First-principles data

According to r²SCAN+rVV10, monoclinic (P21/c) Hf0.75Zr0.25O2 with Ti on 6.25% of the cation sites (stress-free, one quasi-random Hf23Zr7Ti2O64 cell) has a Z*(Ti), mean of 5.09 e, a Z*(Hf), mean of 5.19 e, a Z*(Zr), mean of 5.25 e and a Z*(O), mean of -2.60 e.